Relaxed structures from a DFT study of these cases:
- bis(acetylacetonato)dioxomolybdenum adsorbed on a full inhibitor layer of aniline (bound by aniline → C6H6N* + ½ H2; 4.5 per nm²) on bare TiN(100)
- the reaction MoO2(acac)2 → C10H13MoO6* + H* (by C-H scission, on the surface's metal atoms; MoO2(acac)2 = bis(acetylacetonato)dioxomolybdenum) at a full inhibitor layer of aniline (bound by aniline → C6H6N* + ½ H2; 4.5 per nm²) on bare TiN(100)
- the reaction [C6H5N]H* + MoO2(acac)2 → [C6H5N]MoO(OH)(acac)2* (MoO2(acac)2 = bis(acetylacetonato)dioxomolybdenum) at a full inhibitor layer of aniline (bound by aniline → C6H6N* + ½ H2; 4.5 per nm²) on bare TiN(100)
- bis(acetylacetonato)dioxomolybdenum adsorbed on a full inhibitor layer of aniline (bound by aniline → C6H6N* + ½ H2; 4.5 per nm²), less one molecule per cell, on bare TiN(100)
- the reaction [C6H5N]H* + MoO2(acac)2 → [C6H5N]MoO2(acac)* + Hacac (MoO2(acac)2 = bis(acetylacetonato)dioxomolybdenum) at a full inhibitor layer of aniline (bound by aniline → C6H6N* + ½ H2; 4.5 per nm²), less one molecule per cell, on bare TiN(100)
- the reaction MoO2(acac)2 → C10H13MoO6* + H* (by C-H scission, on the surface's metal atoms; MoO2(acac)2 = bis(acetylacetonato)dioxomolybdenum) at a full inhibitor layer of aniline (bound by aniline → C6H6N* + ½ H2; 4.5 per nm²), less one molecule per cell, on bare TiN(100)

They can include metastable forms and reference structures, such as a clean host or a free molecule. Learned potentials proposed many of the starting structures, and made any amorphous part.

A slab (C47H48MoN87O4Ti80), relaxed in r2SCAN+rVV10 with the first 80 atoms held:
267
Lattice="13.3585 0 0 0 13.3585 0 0 0 30" pbc="T T F"
N 0 0 6
N 6.679 0 6
Ti 4.676 0.668 6
Ti 11.355 0.668 6
N 2.672 1.336 6
N 9.351 1.336 6
Ti 0.668 2.004 6
Ti 7.347 2.004 6
N 5.343 2.672 6
N 12.023 2.672 6
Ti 3.34 3.34 6
Ti 10.019 3.34 6
N 1.336 4.008 6
N 8.015 4.008 6
Ti 6.011 4.676 6
Ti 12.691 4.676 6
N 4.008 5.343 6
N 10.687 5.343 6
Ti 2.004 6.011 6
Ti 8.683 6.011 6
N 0 6.679 6
N 6.679 6.679 6
Ti 4.676 7.347 6
Ti 11.355 7.347 6
N 2.672 8.015 6
N 9.351 8.015 6
Ti 0.668 8.683 6
Ti 7.347 8.683 6
N 5.343 9.351 6
N 12.023 9.351 6
Ti 3.34 10.019 6
Ti 10.019 10.019 6
N 1.336 10.687 6
N 8.015 10.687 6
Ti 6.011 11.355 6
Ti 12.691 11.355 6
N 4.008 12.023 6
N 10.687 12.023 6
Ti 2.004 12.691 6
Ti 8.683 12.691 6
Ti 0 0 8.112
Ti 6.679 0 8.112
N 4.676 0.668 8.112
N 11.355 0.668 8.112
Ti 2.672 1.336 8.112
Ti 9.351 1.336 8.112
N 0.668 2.004 8.112
N 7.347 2.004 8.112
Ti 5.343 2.672 8.112
Ti 12.023 2.672 8.112
N 3.34 3.34 8.112
N 10.019 3.34 8.112
Ti 1.336 4.008 8.112
Ti 8.015 4.008 8.112
N 6.011 4.676 8.112
N 12.691 4.676 8.112
Ti 4.008 5.343 8.112
Ti 10.687 5.343 8.112
N 2.004 6.011 8.112
N 8.683 6.011 8.112
Ti 0 6.679 8.112
Ti 6.679 6.679 8.112
N 4.676 7.347 8.112
N 11.355 7.347 8.112
Ti 2.672 8.015 8.112
Ti 9.351 8.015 8.112
N 0.668 8.683 8.112
N 7.347 8.683 8.112
Ti 5.343 9.351 8.112
Ti 12.023 9.351 8.112
N 3.34 10.019 8.112
N 10.019 10.019 8.112
Ti 1.336 10.687 8.112
Ti 8.015 10.687 8.112
N 6.011 11.355 8.112
N 12.691 11.355 8.112
Ti 4.008 12.023 8.112
Ti 10.687 12.023 8.112
N 2.004 12.691 8.112
N 8.683 12.691 8.112
N 0 0.001 10.237
Ti 4.701 0.676 10.219
Ti 11.353 0.664 10.228
N 2.679 1.333 10.241
N 9.346 1.334 10.235
Ti 0.674 2.026 10.213
N 12.021 2.675 10.247
Ti 3.368 3.373 10.212
Ti 10.003 3.35 10.222
Ti 6.034 4.675 10.249
Ti 12.716 4.678 10.227
N 10.683 5.342 10.238
N 4.011 5.358 10.247
Ti 1.968 6.008 10.24
Ti 8.639 6 10.227
Ti 4.704 7.327 10.222
Ti 11.393 7.325 10.225
N 2.679 8.008 10.245
N 9.358 8.008 10.239
Ti 0.671 8.677 10.224
Ti 7.344 8.685 10.232
N 12.012 9.349 10.236
N 5.333 9.359 10.244
Ti 3.303 10.033 10.239
Ti 9.98 10.037 10.223
Ti 12.728 11.336 10.217
Ti 6.047 11.366 10.238
N 4.013 12.026 10.25
N 10.687 12.023 10.243
Ti 1.991 12.663 10.219
Ti 8.642 12.686 10.222
N 6.674 0.011 10.261
Ti 7.334 2.019 10.25
N 5.347 2.678 10.276
N 1.348 4.007 10.264
N 8.017 4.002 10.265
N 0.002 6.676 10.254
N 6.679 6.683 10.262
N 1.334 10.677 10.259
N 8.012 10.685 10.256
Ti 2.658 1.338 12.225
Ti 9.391 1.341 12.231
N 3.362 3.357 12.196
Ti 10.691 5.326 12.23
Ti 2.647 8.024 12.242
Ti 9.349 8.02 12.217
Ti 12.035 9.347 12.224
Ti 5.347 9.352 12.228
Ti 10.69 12.026 12.228
Ti 0.001 13.354 12.234
N 4.633 0.663 12.304
N 0.661 1.977 12.298
N 7.341 2.015 12.334
Ti 12.047 2.654 12.255
N 10.049 3.323 12.318
N 12.686 4.647 12.336
N 6.021 4.684 12.331
Ti 4.005 5.387 12.33
N 8.707 6.017 12.327
N 4.665 7.383 12.319
N 11.355 7.353 12.325
N 0.662 8.666 12.294
N 7.35 8.677 12.344
N 10.025 10.021 12.34
N 6.01 11.349 12.346
N 12.673 11.358 12.346
Ti 3.97 12.028 12.26
N 8.699 12.715 12.312
N 11.361 0.661 12.381
Ti 1.377 3.973 12.406
N 1.994 6.019 12.354
N 3.336 10.022 12.37
N 1.998 12.695 12.351
Ti 5.301 2.677 12.527
Ti 8.035 3.993 12.498
Ti 6.685 6.705 12.536
Ti 13.33 6.652 12.545
Ti 1.322 10.668 12.519
Ti 6.639 13.35 12.459
Ti 8.056 10.688 12.55
H 8.699 1.392 14.221
H 10.556 6.588 14.297
N 6.445 0.13 14.444
O 4.81 2.803 14.378
N 1.956 3.372 14.424
O 3.915 5.451 14.442
H 3.027 8.676 14.437
H 4.663 11.455 14.447
N 8.275 4.022 14.499
N 6.6 6.565 14.492
N 13.255 6.599 14.518
N 1.042 10.499 14.496
N 8.106 10.856 14.504
H 10.318 9.351 14.618
H 6.522 5.565 14.671
H 7.389 11.548 14.737
H 7.014 0.899 14.783
H 6.257 9.213 14.778
H 0.314 11.129 14.82
H 8.279 4.971 14.864
H 0.834 6.647 14.914
C 1.07 2.532 15.076
H 12.811 3.947 15.057
C 8.903 1.784 15.21
Mo 3.599 3.93 15.207
H 2.508 0.934 15.317
C 13.1 2.929 15.3
C 10.937 6.509 15.307
C 4.581 12.159 15.277
C 2.451 8.707 15.362
C 5.519 13.202 15.401
C 1.475 1.247 15.469
C 8.653 3.143 15.473
C 12.329 6.526 15.53
C 1.43 9.669 15.512
C 10.054 9.836 15.55
C 8.89 10.62 15.608
C 6.354 7.247 15.656
C 6.158 8.635 15.693
C 12.206 2.052 15.891
H 9.394 13.198 15.93
C 0.561 0.369 16.042
H 11.2 2.39 16.09
H 8.975 6.639 16.138
C 12.601 0.76 16.247
C 9.237 0.876 16.199
H 3.029 11.033 16.207
H 3.709 7.246 16.278
C 3.693 11.875 16.307
H 0.902 12.744 16.344
C 10.034 6.55 16.357
C 2.895 7.944 16.433
C 5.501 0.585 16.606
H 11.725 9.013 16.586
H 11.89 0.079 16.701
H 6.214 1.397 16.704
C 10.851 9.647 16.667
C 8.812 3.539 16.821
O 4.876 3.66 16.81
O 2.305 4.301 16.805
C 0.881 9.808 16.808
H 6.438 5.472 16.853
C 6.294 6.546 16.879
C 12.748 6.486 16.876
C 5.917 9.284 16.893
H 5.757 10.353 16.893
C 8.549 11.171 16.863
H 7.647 11.77 16.942
H 0.1 10.546 16.962
H 8.648 4.576 17.079
H 0.454 6.486 17.073
C 9.37 1.288 17.518
C 3.691 12.612 17.48
C 4.612 0.293 17.62
C 10.469 6.544 17.675
C 2.352 8.115 17.701
C 9.167 2.636 17.808
C 11.838 6.494 17.918
C 1.343 9.06 17.875
C 10.519 10.225 17.887
C 9.35 10.978 17.974
C 4.732 3.613 18.087
C 2.349 4.097 18.065
C 6.054 7.203 18.074
C 5.862 8.582 18.092
H 0.227 4.007 18.207
H 9.639 0.578 18.29
H 2.999 12.367 18.277
H 4.632 0.872 18.537
H 6.497 2.502 18.533
H 9.756 6.603 18.489
H 2.734 7.543 18.538
C 3.514 3.739 18.739
H 6.673 4.23 18.678
H 9.28 2.994 18.827
C 1.078 4.307 18.818
H 11.14 10.06 18.759
C 5.984 3.404 18.871
H 12.203 6.488 18.941
H 0.907 9.217 18.856
H 9.051 11.412 18.922
H 0.966 5.374 19.029
H 6.012 6.636 18.999
H 5.668 9.102 19.021
H 3.479 3.611 19.811
H 1.086 3.769 19.764
H 5.783 3.342 19.938

A slab (C52H56MoN87O6Ti80), relaxed in r2SCAN+rVV10 with the first 80 atoms held:
282
Lattice="13.3585 0 0 0 13.3585 0 0 0 30" pbc="T T F"
N 0 0 6
N 6.679 0 6
Ti 4.676 0.668 6
Ti 11.355 0.668 6
N 2.672 1.336 6
N 9.351 1.336 6
Ti 0.668 2.004 6
Ti 7.347 2.004 6
N 5.343 2.672 6
N 12.023 2.672 6
Ti 3.34 3.34 6
Ti 10.019 3.34 6
N 1.336 4.008 6
N 8.015 4.008 6
Ti 6.011 4.676 6
Ti 12.691 4.676 6
N 4.008 5.343 6
N 10.687 5.343 6
Ti 2.004 6.011 6
Ti 8.683 6.011 6
N 0 6.679 6
N 6.679 6.679 6
Ti 4.676 7.347 6
Ti 11.355 7.347 6
N 2.672 8.015 6
N 9.351 8.015 6
Ti 0.668 8.683 6
Ti 7.347 8.683 6
N 5.343 9.351 6
N 12.023 9.351 6
Ti 3.34 10.019 6
Ti 10.019 10.019 6
N 1.336 10.687 6
N 8.015 10.687 6
Ti 6.011 11.355 6
Ti 12.691 11.355 6
N 4.008 12.023 6
N 10.687 12.023 6
Ti 2.004 12.691 6
Ti 8.683 12.691 6
Ti 0 0 8.112
Ti 6.679 0 8.112
N 4.676 0.668 8.112
N 11.355 0.668 8.112
Ti 2.672 1.336 8.112
Ti 9.351 1.336 8.112
N 0.668 2.004 8.112
N 7.347 2.004 8.112
Ti 5.343 2.672 8.112
Ti 12.023 2.672 8.112
N 3.34 3.34 8.112
N 10.019 3.34 8.112
Ti 1.336 4.008 8.112
Ti 8.015 4.008 8.112
N 6.011 4.676 8.112
N 12.691 4.676 8.112
Ti 4.008 5.343 8.112
Ti 10.687 5.343 8.112
N 2.004 6.011 8.112
N 8.683 6.011 8.112
Ti 0 6.679 8.112
Ti 6.679 6.679 8.112
N 4.676 7.347 8.112
N 11.355 7.347 8.112
Ti 2.672 8.015 8.112
Ti 9.351 8.015 8.112
N 0.668 8.683 8.112
N 7.347 8.683 8.112
Ti 5.343 9.351 8.112
Ti 12.023 9.351 8.112
N 3.34 10.019 8.112
N 10.019 10.019 8.112
Ti 1.336 10.687 8.112
Ti 8.015 10.687 8.112
N 6.011 11.355 8.112
N 12.691 11.355 8.112
Ti 4.008 12.023 8.112
Ti 10.687 12.023 8.112
N 2.004 12.691 8.112
N 8.683 12.691 8.112
Ti 4.689 0.677 10.232
Ti 11.363 0.66 10.228
N 2.678 1.336 10.244
N 9.351 1.332 10.247
Ti 0.68 2.015 10.206
N 12.024 2.675 10.239
Ti 10.009 3.345 10.21
Ti 3.359 3.375 10.235
Ti 6.031 4.681 10.241
Ti 12.723 4.685 10.225
N 10.685 5.34 10.231
Ti 1.973 6.015 10.239
Ti 8.635 6.007 10.221
N 0.004 6.675 10.245
Ti 4.701 7.309 10.215
Ti 11.395 7.325 10.212
N 2.679 8.009 10.24
N 9.359 8.007 10.237
Ti 0.663 8.667 10.214
Ti 7.344 8.679 10.228
N 5.332 9.352 10.243
N 12.008 9.35 10.23
Ti 3.299 10.03 10.232
Ti 9.975 10.033 10.22
N 1.329 10.674 10.249
Ti 12.726 11.342 10.221
Ti 6.056 11.369 10.236
N 4.01 12.023 10.245
N 10.686 12.02 10.241
Ti 1.978 12.674 10.223
Ti 8.654 12.681 10.21
N 13.35 13.356 10.229
N 6.674 0.01 10.278
Ti 7.332 2.013 10.267
N 5.343 2.682 10.282
N 1.347 4.014 10.261
N 8.02 4.003 10.264
N 4.006 5.354 10.272
N 6.677 6.685 10.26
N 8.012 10.68 10.256
N 3.316 3.35 12.245
Ti 10.707 5.315 12.209
Ti 2.648 8.028 12.231
Ti 9.35 8.013 12.225
Ti 5.347 9.335 12.219
Ti 12.025 9.346 12.214
Ti 3.941 11.943 12.228
Ti 10.672 12.022 12.236
N 11.342 0.658 12.343
Ti 2.549 1.355 12.251
Ti 9.389 1.36 12.25
N 0.649 1.998 12.251
Ti 12.067 2.65 12.259
N 10.064 3.316 12.29
N 6.036 4.689 12.342
N 12.693 4.668 12.343
N 8.714 6.03 12.296
N 11.363 7.341 12.288
N 4.666 7.38 12.335
N 0.651 8.665 12.273
N 7.342 8.67 12.333
N 10.024 10 12.339
N 12.66 11.347 12.339
N 1.994 12.668 12.302
N 8.703 12.688 12.336
Ti 13.328 13.336 12.278
N 4.59 0.646 12.395
N 7.357 2.027 12.361
Ti 5.358 2.792 12.414
Ti 1.386 4.059 12.376
Ti 4.005 5.418 12.445
N 1.981 6.045 12.376
N 3.327 10.005 12.392
N 6.005 11.34 12.352
Ti 8.086 4.018 12.48
Ti 1.299 10.644 12.504
Ti 6.768 13.294 12.456
Ti 6.675 6.703 12.583
Ti 13.302 6.684 12.618
Ti 8.047 10.651 12.555
H 4.845 0.702 13.398
H 10.374 6.91 14.32
N 6.475 0.239 14.416
O 4.836 2.801 14.36
N 8.605 4.252 14.44
O 4.09 5.345 14.406
H 8.466 1.619 14.471
N 6.697 6.546 14.519
N 13.082 6.819 14.544
N 0.993 10.582 14.459
N 8.009 10.7 14.514
H 10.688 10.749 14.489
H 4.844 11.43 14.516
H 6.873 5.542 14.612
H 6.828 1.155 14.673
N 2.034 3.862 14.694
H 8.78 5.224 14.683
H 2.517 8.382 14.743
H 0.232 11.219 14.667
C 1.939 1.439 14.795
H 7.047 10.677 14.848
C 1.167 0.284 14.88
C 13.137 0.359 14.897
H 3.018 1.362 14.889
C 1.321 2.701 14.852
H 1.672 12.689 14.935
C 12.52 1.627 14.987
C 13.272 2.775 15.007
H 12.517 12.838 15.025
H 11.447 1.683 15.094
H 0.58 6.602 15.06
H 12.817 3.751 15.152
C 10.774 7.354 15.225
C 9.065 2.032 15.275
H 1.57 4.594 15.296
H 5.567 8.877 15.266
C 9.211 3.431 15.351
C 10.236 11.051 15.43
Mo 4.034 3.928 15.512
C 12.162 7.325 15.456
C 4.969 11.977 15.451
C 5.813 13.099 15.506
C 1.477 10.059 15.631
C 8.836 11 15.565
C 2.275 8.905 15.668
C 6.606 7.064 15.791
H 8.835 7.885 15.942
C 6.033 8.31 16.069
H 9.366 0.129 16.193
C 9.89 7.855 16.169
C 9.55 1.192 16.268
C 9.995 3.935 16.416
H 12.117 11.254 16.412
H 10.171 5.005 16.48
H 3.749 10.614 16.537
C 11.044 11.319 16.522
O 5.822 3.619 16.591
C 4.366 11.494 16.604
O 1.125 5.302 16.726
H 7.603 5.375 16.666
C 12.602 7.813 16.699
C 5.983 0.364 16.758
H 6.618 1.236 16.795
O 3.228 2.837 16.834
C 8.302 11.254 16.846
C 7.14 6.332 16.872
H 3.315 7.476 16.856
H 0.299 7.765 16.925
C 2.73 8.386 16.869
C 1.185 10.689 16.859
H 0.636 11.623 16.855
O 3.906 5.363 17.034
H 7.229 11.222 16.979
C 10.276 1.712 17.333
C 10.519 3.085 17.376
C 10.345 8.308 17.397
C 6.015 8.796 17.369
H 2.891 0.473 17.629
C 11.711 8.283 17.648
H 5.558 9.753 17.57
C 2.237 2.494 17.697
H 7.818 2.584 17.667
C 0.847 4.685 17.807
C 10.504 11.585 17.774
C 4.585 12.092 17.836
C 5.949 3.626 17.866
C 9.12 11.551 17.922
C 5.395 13.224 17.901
C 2.191 1.18 18.043
H 10.669 1.054 18.097
H 9.646 8.695 18.126
C 2.414 9.017 18.071
C 1.64 10.171 18.055
H 11.124 3.5 18.174
H 12.28 5.559 18.19
C 7.126 6.829 18.159
C 1.338 3.464 18.258
C 4.114 5.145 18.276
C 7.219 3.068 18.43
C 6.562 8.073 18.421
H 12.098 8.636 18.598
H 11.152 11.782 18.619
H 1.437 0.835 18.737
C 5.026 4.197 18.734
C 13.213 5.372 18.726
H 4.109 11.694 18.724
H 5.553 0.367 18.849
H 7.813 3.877 18.863
H 2.504 6.397 18.876
H 8.668 11.752 18.887
H 7.574 6.253 18.961
H 0.235 6.357 19.011
H 2.775 8.625 19.011
H 1.406 10.686 18.981
H 7.002 2.364 19.236
H 0.87 3.092 19.163
C 3.472 6.075 19.249
H 4.119 6.953 19.351
H 6.55 8.479 19.426
H 13.008 4.801 19.632
H 5.193 4.111 19.799
H 3.368 5.603 20.225

A slab (C52H56MoN87O6Ti80, net moment 0.7 μB), relaxed in r2SCAN+rVV10 with the first 80 atoms held:
282
Lattice="13.3585 0 0 0 13.3585 0 0 0 30" pbc="T T F"
N 0 0 6
N 6.679 0 6
Ti 4.676 0.668 6
Ti 11.355 0.668 6
N 2.672 1.336 6
N 9.351 1.336 6
Ti 0.668 2.004 6
Ti 7.347 2.004 6
N 5.343 2.672 6
N 12.023 2.672 6
Ti 3.34 3.34 6
Ti 10.019 3.34 6
N 1.336 4.008 6
N 8.015 4.008 6
Ti 6.011 4.676 6
Ti 12.691 4.676 6
N 4.008 5.343 6
N 10.687 5.343 6
Ti 2.004 6.011 6
Ti 8.683 6.011 6
N 0 6.679 6
N 6.679 6.679 6
Ti 4.676 7.347 6
Ti 11.355 7.347 6
N 2.672 8.015 6
N 9.351 8.015 6
Ti 0.668 8.683 6
Ti 7.347 8.683 6
N 5.343 9.351 6
N 12.023 9.351 6
Ti 3.34 10.019 6
Ti 10.019 10.019 6
N 1.336 10.687 6
N 8.015 10.687 6
Ti 6.011 11.355 6
Ti 12.691 11.355 6
N 4.008 12.023 6
N 10.687 12.023 6
Ti 2.004 12.691 6
Ti 8.683 12.691 6
Ti 0 0 8.112
Ti 6.679 0 8.112
N 4.676 0.668 8.112
N 11.355 0.668 8.112
Ti 2.672 1.336 8.112
Ti 9.351 1.336 8.112
N 0.668 2.004 8.112
N 7.347 2.004 8.112
Ti 5.343 2.672 8.112
Ti 12.023 2.672 8.112
N 3.34 3.34 8.112
N 10.019 3.34 8.112
Ti 1.336 4.008 8.112
Ti 8.015 4.008 8.112
N 6.011 4.676 8.112
N 12.691 4.676 8.112
Ti 4.008 5.343 8.112
Ti 10.687 5.343 8.112
N 2.004 6.011 8.112
N 8.683 6.011 8.112
Ti 0 6.679 8.112
Ti 6.679 6.679 8.112
N 4.676 7.347 8.112
N 11.355 7.347 8.112
Ti 2.672 8.015 8.112
Ti 9.351 8.015 8.112
N 0.668 8.683 8.112
N 7.347 8.683 8.112
Ti 5.343 9.351 8.112
Ti 12.023 9.351 8.112
N 3.34 10.019 8.112
N 10.019 10.019 8.112
Ti 1.336 10.687 8.112
Ti 8.015 10.687 8.112
N 6.011 11.355 8.112
N 12.691 11.355 8.112
Ti 4.008 12.023 8.112
Ti 10.687 12.023 8.112
N 2.004 12.691 8.112
N 8.683 12.691 8.112
Ti 4.69 0.683 10.221
Ti 11.363 0.66 10.229
N 2.677 1.337 10.242
N 9.35 1.333 10.249
Ti 0.679 2.017 10.205
N 12.024 2.676 10.239
Ti 10.01 3.345 10.212
Ti 3.363 3.374 10.23
Ti 6.029 4.676 10.235
Ti 12.724 4.685 10.226
N 10.685 5.341 10.231
Ti 1.973 6.014 10.239
Ti 8.634 6.007 10.22
N 0.005 6.676 10.247
Ti 4.703 7.309 10.214
Ti 11.396 7.325 10.212
N 2.68 8.009 10.24
N 9.36 8.007 10.237
Ti 0.664 8.668 10.214
Ti 7.344 8.68 10.226
N 5.332 9.352 10.242
N 12.009 9.351 10.23
Ti 3.299 10.03 10.234
Ti 9.976 10.034 10.219
N 1.329 10.675 10.249
Ti 12.725 11.343 10.22
Ti 6.056 11.369 10.236
N 4.01 12.025 10.244
N 10.686 12.021 10.24
Ti 1.976 12.674 10.223
Ti 8.654 12.681 10.21
N 13.35 13.357 10.229
N 6.674 0.01 10.276
Ti 7.327 2.013 10.262
N 5.342 2.679 10.285
N 1.349 4.014 10.262
N 8.02 4.002 10.264
N 4.007 5.353 10.276
N 6.677 6.681 10.262
N 8.012 10.68 10.256
Ti 2.547 1.355 12.248
N 0.648 1.999 12.249
N 3.317 3.35 12.238
Ti 10.707 5.315 12.209
Ti 2.65 8.03 12.231
Ti 9.353 8.014 12.223
Ti 5.347 9.337 12.218
Ti 12.026 9.348 12.214
Ti 3.94 11.94 12.225
Ti 10.671 12.02 12.235
N 11.342 0.659 12.346
Ti 9.399 1.357 12.25
N 7.357 2.028 12.35
Ti 12.068 2.652 12.26
N 10.064 3.316 12.291
N 6.035 4.686 12.335
N 12.694 4.671 12.346
N 8.714 6.03 12.294
N 11.364 7.342 12.292
N 4.668 7.38 12.335
N 0.653 8.667 12.275
N 7.342 8.669 12.331
N 10.025 10 12.339
N 12.661 11.348 12.339
N 1.995 12.671 12.303
N 8.704 12.69 12.335
Ti 13.325 13.337 12.278
N 4.588 0.644 12.389
Ti 1.381 4.063 12.385
N 1.987 6.044 12.378
N 3.327 10.005 12.393
N 6.004 11.341 12.352
Ti 5.336 2.796 12.542
Ti 8.082 4.016 12.472
Ti 4.009 5.421 12.45
Ti 1.3 10.646 12.504
Ti 6.767 13.298 12.452
Ti 6.682 6.71 12.583
Ti 13.301 6.688 12.612
Ti 8.048 10.651 12.553
H 4.825 0.684 13.396
O 4.884 2.776 14.332
H 10.403 6.903 14.326
N 6.483 0.237 14.41
N 8.597 4.25 14.437
O 4.133 5.358 14.415
H 8.47 1.615 14.453
N 6.709 6.56 14.515
N 13.107 6.833 14.547
N 0.999 10.599 14.461
N 8.008 10.697 14.511
H 10.687 10.729 14.488
H 4.836 11.442 14.534
H 6.887 5.556 14.609
H 6.828 1.16 14.654
N 2.003 3.895 14.665
H 8.777 5.22 14.679
H 0.242 11.243 14.657
C 1.936 1.478 14.786
C 1.299 2.733 14.838
H 2.539 8.416 14.781
H 7.045 10.684 14.843
C 1.183 0.312 14.882
C 13.151 0.365 14.906
H 3.019 1.422 14.868
H 1.701 12.723 14.937
C 12.516 1.624 15.002
C 13.25 2.784 15.009
H 0.63 6.678 15.039
H 12.544 12.837 15.046
H 11.444 1.664 15.122
H 12.78 3.752 15.16
H 1.511 4.632 15.2
C 10.798 7.333 15.239
C 9.051 2.028 15.27
H 5.57 8.891 15.251
C 9.188 3.426 15.355
C 10.236 11.03 15.43
C 12.186 7.312 15.471
C 4.973 11.993 15.464
C 5.822 13.112 15.506
Mo 4.029 3.975 15.551
C 1.478 10.093 15.642
C 8.836 10.987 15.564
C 2.282 8.944 15.699
C 6.601 7.076 15.786
H 8.854 7.849 15.955
C 6.026 8.322 16.059
H 9.34 0.12 16.184
C 9.909 7.822 16.185
C 9.518 1.184 16.268
C 9.95 3.928 16.437
H 12.118 11.221 16.413
H 10.123 4.998 16.509
C 11.045 11.291 16.523
O 5.769 3.678 16.636
H 3.75 10.647 16.568
C 4.375 11.522 16.624
H 7.587 5.385 16.672
C 12.621 7.786 16.722
C 5.997 0.392 16.751
H 6.625 1.27 16.775
O 3.195 2.857 16.85
O 1.041 5.26 16.812
C 8.303 11.242 16.845
H 0.623 11.67 16.84
C 7.124 6.343 16.873
H 3.318 7.536 16.915
C 2.728 8.443 16.911
C 1.176 10.738 16.86
H 0.317 7.744 16.951
H 7.229 11.217 16.977
O 3.764 5.425 17.089
C 10.218 1.701 17.351
C 10.455 3.075 17.405
C 10.359 8.267 17.418
C 5.996 8.809 17.358
H 2.915 0.469 17.616
H 5.54 9.766 17.555
C 2.225 2.483 17.71
H 7.734 2.62 17.741
C 11.725 8.243 17.672
C 10.506 11.559 17.774
C 5.878 3.695 17.918
C 0.775 4.638 17.876
C 9.122 11.532 17.922
C 4.61 12.126 17.852
C 5.421 13.258 17.902
C 2.209 1.159 18.05
H 10.596 1.041 18.121
H 9.657 8.646 18.149
C 2.4 9.086 18.103
C 1.623 10.238 18.067
H 11.038 3.489 18.219
C 7.098 6.842 18.16
C 1.289 3.397 18.29
C 4.018 5.21 18.315
H 12.207 5.494 18.29
C 6.532 8.086 18.416
C 7.142 3.132 18.493
H 12.108 8.591 18.626
H 11.155 11.751 18.621
H 1.468 0.79 18.745
H 4.142 11.733 18.746
H 5.587 0.408 18.845
C 4.949 4.268 18.77
C 13.14 5.29 18.821
H 7.751 3.942 18.903
H 2.421 6.469 18.943
H 8.67 11.734 18.887
H 7.537 6.265 18.967
H 1.38 10.763 18.984
H 0.165 6.266 19.132
H 2.756 8.706 19.05
H 0.808 2.976 19.166
H 6.917 2.453 19.317
C 3.382 6.123 19.314
H 4.038 6.989 19.444
H 6.511 8.493 19.42
H 12.937 4.693 19.71
H 5.115 4.187 19.836
H 3.266 5.63 20.279
